DFT results

1. GeHf2O8Ti (space group P2), neutral hafnium vacancy defect (site 2 of 2), pure-element reservoirs, 36-atom supercell: r2SCAN+D3(BJ)-ATM (remark: doubtful: it includes the strain energy of another functional's geometry) E_f 16.53 eV
2. Mg2STe (space group R3m), neutral sulfur vacancy defect, pure-element reservoirs, 64-atom supercell: vdW-DF-cx (remark: doubtful: it includes the strain energy of another functional's geometry) E_f 4.40 eV
3. AlN6Sc4Y (space group Cm), neutral yttrium-on-scandium antisite defect (site 2 of 4), pure-element reservoirs, 24-atom supercell: DFT (PBEsol) E_f 1.05 eV
4. Ge4N8SiSn (space group F-43m), neutral oxygen interstitial, pure-element reservoirs, 28-atom supercell: DFT (PBEsol) E_f 0.41 eV
5. SrCa3Pt (space group Pm-3m), neutral Sr vacancy, 40-atom cell, from the pure elements: GAM (remark: doubtful: it includes the strain energy of another functional's geometry) E_f 1.69 eV
6. ClFeO2Sr (space group C2/m), neutral iron vacancy defect, pure-element reservoirs, 30-atom supercell: r2SCAN+rVV10 (remark: not the ground state; doubtful: it includes the strain energy of another functional's geometry) E_f 4.25 eV
7. Hg2MgS5Zn2 (space group R3m), neutral oxygen interstitial, pure-element reservoirs, 30-atom supercell: r2SCAN+D3(BJ) E_f -0.56 eV
8. InScYZn (space group F-43m), neutral indium vacancy defect, pure-element reservoirs, 32-atom supercell: r2SCAN+SOC E_f 1.92 eV